Calculated properties

An O atom (bonded to 2 In and 1 Ga; 2.76 Å from the defect) at an O vacancy holding two H (charge 0; as two H on metals; the missing O was bonded to 3 In and 1 Ga; nearest metals Ga at 1.9 Å, In at 2.3 Å, In at 2.4 Å, In at 2.8 Å and In at 3.6 Å) in amorphous InGaZnO4 of low density (5.53 g/cm³) was studied in LAK on r2SCAN geometries (remark: such values missed their lab check; a learned potential made the glass; includes a lasting rearrangement of the glass; the sign means little, as η is near 1), where its quadrupole coupling C_Q of ¹⁷O equals 3.93 MHz.